DFT results

Compound & Case & Method & Remark & Result \\
\hline
non-crystalline In-Zn oxide of metal composition In:Zn = 5:1 & In atom (bonded to 6 O; to 7 O without the defect; 3.68 Å from the defect) at an O vacancy (charge +2; the missing O was bonded to 1 In and 2 Zn; nearest metals In at 2.2 Å, Zn at 2.3 Å, Zn at 2.5 Å, In at 3.2 Å and In at 3.7 Å) & LAK on r2SCAN geometries & such values missed their lab check, which had only other elements; a learned potential made the glass; the sign means little, as η is near 1 & quadrupole coupling C_Q of ¹¹⁵In -263 MHz \\
a-In$_{2}$O$_{3}$ & In atom (with a share of the trapped electrons; neighbours O at 2.08, 2.08, 2.19 and 2.25 Å; nearest metal In at 2.88 Å; 1.7 Å from the defect) at an O vacancy (charge 0; the missing O was bonded to 4 In; nearest metals In at 1.7 Å, In at 2.2 Å, In at 2.3 Å, In at 2.6 Å and In at 3.8 Å) & LAK on r2SCAN geometries & such values missed their lab check, which had only other elements; a learned potential made the glass; it may ionize in a larger cell; includes a lasting rearrangement of the glass; the sign means little, as η is near 1 & quadrupole coupling C_Q of ¹¹⁵In -181 MHz; field-gradient asymmetry η 0.92 \\
amorphous In-Ga-Zn oxide (In:Ga:Zn = 2:3:1) & In atom (neighbours O at 2.07, 2.11, 2.27 and 2.38 Å; H at 1.78 Å; nearest metal Ga at 3.28 Å; 1.65 Å from the defect) at an O vacancy holding one H (charge -1; as H on metal; the missing O was bonded to 2 In and 1 Ga; nearest metals In at 1.6 Å, Ga at 2.4 Å, In at 2.4 Å, Ga at 2.8 Å and Zn at 3.1 Å) & LAK on r2SCAN geometries & such values missed their lab check, which had only other elements; a learned potential made the glass; metals trap two of the electrons, and in HSE06 such forms are almost never as stable as charge +1 & quadrupole coupling C_Q of ¹¹⁵In -443 MHz; field-gradient asymmetry η 0.25 \\
amorphous mixed oxide of indium, gallium and zinc in the atomic proportions 1:3:2 & In atom (bonded to 4 O; to 5 O without the defect; 2.30 Å from the defect) at an O vacancy (charge +2; the missing O was bonded to 2 In, 1 Ga and 1 Zn; nearest metals Zn at 2.2 Å, In at 2.3 Å, In at 2.3 Å, Ga at 2.9 Å and Ga at 3.2 Å) & HSE06 on r2SCAN geometries & such values missed their lab check, which had only other elements; a learned potential made the glass; the sign means little, as η is near 1 & quadrupole coupling C_Q of ¹¹⁵In 277 MHz \\
non-crystalline In-Ga oxide of metal composition In:Ga = 1:2 & In atom (bonded to 6 O at 2.03 to 2.30 Å), defect-free, quenched sample 4 & r2SCAN with semicore states & such values missed their lab check, which had only other elements; a learned potential made the glass & quadrupole coupling C_Q of ¹¹⁵In 239 MHz \\
non-crystalline In-Ga oxide of metal composition In:Ga = 3:1 & In atom (bonded to 6 O; 3.71 Å from the defect) at an O vacancy (charge +2; the missing O was bonded to 3 In and 1 Ga; nearest metals In at 2.2 Å, Ga at 2.2 Å, In at 2.3 Å, In at 2.5 Å and In at 3.3 Å) & r2SCAN & such values missed their lab check, which had only other elements; a learned potential made the glass; the structure isn't a minimum in HSE06 & quadrupole coupling C_Q of ¹¹⁵In 188 MHz; field-gradient asymmetry η 0.71 \\
non-crystalline In-Zn oxide of metal composition In:Zn = 2:1 & In atom (bonded to 4 O; 3.04 Å from the defect) at an O vacancy (charge +2; the missing O was bonded to 3 In and 1 Zn; nearest metals In at 2.3 Å, Zn at 2.4 Å, In at 2.7 Å, In at 2.8 Å and In at 3.0 Å) & LAK on r2SCAN geometries & such values missed their lab check, which had only other elements; a learned potential made the glass; includes a lasting rearrangement of the glass & quadrupole coupling C_Q of ¹¹⁵In -283 MHz \\
non-crystalline In-Zn oxide of metal composition In:Zn = 1:5 & In atom (bonded to 6 O at 2.16 to 2.31 Å), defect-free, quenched sample 3 & LAK on r2SCAN geometries & such values missed their lab check, which had only other elements; a learned potential made the glass & quadrupole coupling C_Q of ¹¹⁵In 168 MHz \\
amorphous In-Zn oxide (In:Zn = 1:1) & In atom (bonded to 6 O; 3.33 Å from the defect) at an O vacancy holding two H (charge 0; as two H on metals; the missing O was bonded to 3 In and 1 Zn; nearest metals Zn at 1.9 Å, In at 2.1 Å, In at 2.2 Å, In at 2.8 Å and In at 3.0 Å) & LAK on r2SCAN geometries & such values missed their lab check, which had only other elements; a learned potential made the glass & quadrupole coupling C_Q of ¹¹⁵In 234 MHz \\
amorphous mixed oxide of indium, gallium and zinc in the atomic proportions 4:1:1 & In atom (with a share of the trapped electrons; neighbours O at 2.19, 2.22, 2.38 and 2.50 Å; nearest metal Ga at 2.70 Å; 1.72 Å from the defect) at an O vacancy holding one H (charge -1; as H on metal; the missing O was bonded to 2 In, 1 Ga and 1 Zn; nearest metals In at 1.7 Å, Ga at 1.8 Å, Zn at 2.3 Å, In at 2.5 Å and Zn at 3.8 Å) & HSE06 on r2SCAN geometries & such values missed their lab check, which had only other elements; a learned potential made the glass; metals trap two of the electrons, and in HSE06 such forms are almost never as stable as charge +1 & quadrupole coupling C_Q of ¹¹⁵In -243 MHz; field-gradient asymmetry η 0.49 \\
non-crystalline In-Ga oxide of metal composition In:Ga = 1:1 & In atom (neighbours O at 2.03, 2.14, 2.17, 2.21 and 2.61 Å; H at 1.85 Å; nearest metal In at 3.20 Å; 1.85 Å from the defect) at an O vacancy holding two H (charge 0; as two H on metals; the missing O was bonded to 3 Ga; nearest metals Ga at 1.6 Å, Ga at 2.1 Å, Ga at 2.4 Å, In at 3.3 Å and Ga at 3.4 Å) & HSE06 on r2SCAN geometries & such values missed their lab check, which had only other elements; a learned potential made the glass; includes a lasting rearrangement of the glass & quadrupole coupling C_Q of ¹¹⁵In -278 MHz; field-gradient asymmetry η 0.46 \\
amorphous mixed oxide of indium, gallium and zinc in the atomic proportions 3:2:1 & In atom (bonded to 6 O; 3.70 Å from the defect) at an O vacancy holding one H (charge +1; as H on metal; the missing O was bonded to 1 In, 1 Ga and 2 Zn; nearest metals Ga at 1.9 Å, Zn at 2.3 Å, In at 2.5 Å, Zn at 2.6 Å and Ga at 3.2 Å) & LAK on r2SCAN geometries & such values missed their lab check, which had only other elements; a learned potential made the glass; includes a lasting rearrangement of the glass & quadrupole coupling C_Q of ¹¹⁵In 288 MHz \\
non-crystalline In-Ga oxide of metal composition In:Ga = 2:1 & In atom (bonded to 7 O; to 6 O without the defect; 3.98 Å from the defect) at interstitial H (charge -1; as H on metal; nearest metals In at 1.8 Å, Ga at 2.5 Å, Ga at 2.8 Å, Ga at 2.9 Å and Ga at 3.0 Å) & HSE06 on r2SCAN geometries & such values missed their lab check, which had only other elements; a learned potential made the glass; usually not the lowest form at this charge; includes a lasting rearrangement of the glass & quadrupole coupling C_Q of ¹¹⁵In 236 MHz \\
amorphous mixed oxide of indium, gallium and zinc in the atomic proportions 1:2:1 & In atom (bonded to 6 O; 3.93 Å from the defect) at interstitial H (charge -1; as a hydroxyl; nearest metals Ga at 2.5 Å, Ga at 2.5 Å, Ga at 2.8 Å, In at 2.8 Å and In at 3.0 Å) & r2SCAN & such values missed their lab check, which had only other elements; a learned potential made the glass; it may ionize in a larger cell; metals trap two of the electrons, and in HSE06 such forms are almost never as stable as charge +1; includes a lasting rearrangement of the glass & quadrupole coupling C_Q of ¹¹⁵In -195 MHz; field-gradient asymmetry η 0.32 \\
amorphous mixed oxide of indium, gallium and zinc in the atomic proportions 1:4:1 & In atom (bonded to 5 O at 2.04 to 2.18 Å), defect-free, quenched sample 7 & r2SCAN with semicore states & such values missed their lab check, which had only other elements; a learned potential made the glass & quadrupole coupling C_Q of ¹¹⁵In 100 MHz \\
amorphous InGaZnO4 (cooled at 3 K/ps) & In atom (bonded to 6 O; 3.79 Å from the defect) at an O vacancy holding one H (charge -1; as H on metal; the missing O was bonded to 3 Ga; nearest metals Ga at 1.7 Å, Ga at 2.0 Å, Ga at 2.2 Å, Ga at 3.0 Å and Zn at 3.3 Å) & LAK on r2SCAN geometries & such values missed their lab check, which had only other elements; a learned potential made the glass; metals trap two of the electrons, and in HSE06 such forms are almost never as stable as charge +1 & quadrupole coupling C_Q of ¹¹⁵In 211 MHz \\
amorphous In-Ga-Zn oxide (In:Ga:Zn = 1:3:6) & In atom (bonded to 5 O; 3.65 Å from the defect) at an O vacancy with one H 2.4 Å away (charge -1; as H on metal; the missing O was bonded to 2 In, 1 Ga and 1 Zn; the metals nearest to the vacant site are In at 1.7 Å, Ga at 1.9 Å, Zn at 2.3 Å, In at 2.6 Å and Zn at 3.4 Å) & HSE06 on r2SCAN geometries & such values missed their lab check, which had only other elements; a learned potential made the glass; it may ionize in a larger cell; metals trap two of the electrons, and in HSE06 such forms are almost never as stable as charge +1 & quadrupole coupling C_Q of ¹¹⁵In 263 MHz \\
amorphous mixed oxide of indium, gallium and zinc in the atomic proportions 2:1:2 & In atom (bonded to 6 O; 3.72 Å from the defect) at an O vacancy holding one H (charge -1; as H on metal; the missing O was bonded to 2 In and 1 Ga; nearest metals Ga at 1.6 Å, In at 1.6 Å, In at 2.8 Å, Ga at 3.2 Å and Zn at 3.5 Å) & LAK on r2SCAN geometries & such values missed their lab check, which had only other elements; a learned potential made the glass; it may ionize in a larger cell; metals trap two of the electrons, and in HSE06 such forms are almost never as stable as charge +1 & quadrupole coupling C_Q of ¹¹⁵In 176 MHz \\
amorphous mixed oxide of indium, gallium and zinc in the atomic proportions 5:1:3 & In atom (bonded to 5 O at 2.05 to 2.41 Å), defect-free, quenched sample 6 & r2SCAN with semicore states & such values missed their lab check, which had only other elements; a learned potential made the glass & quadrupole coupling C_Q of ¹¹⁵In -254 MHz \\
amorphous mixed oxide of indium, gallium and zinc in the atomic proportions 2:1:3 & In atom (bonded to 5 O; 3.99 Å from the defect) at an O vacancy (charge +2; the missing O was bonded to 2 In and 2 Zn; nearest metals Zn at 1.8 Å, In at 2.6 Å, Zn at 2.6 Å, In at 2.7 Å and In at 3.4 Å) & HSE06 on r2SCAN geometries & such values missed their lab check, which had only other elements; a learned potential made the glass; includes a lasting rearrangement of the glass & quadrupole coupling C_Q of ¹¹⁵In 189 MHz \\
amorphous In-Ga-Zn oxide (In:Ga:Zn = 10:1:1) & In atom (bonded to 6 O; 2.72 Å from the defect) at interstitial H (charge +1; as a hydroxyl; nearest metals In at 2.4 Å, In at 2.6 Å, In at 2.7 Å, In at 2.8 Å and In at 3.1 Å) & LAK on r2SCAN geometries & such values missed their lab check, which had only other elements; a learned potential made the glass; the sign means little, as η is near 1 & quadrupole coupling C_Q of ¹¹⁵In -250 MHz \\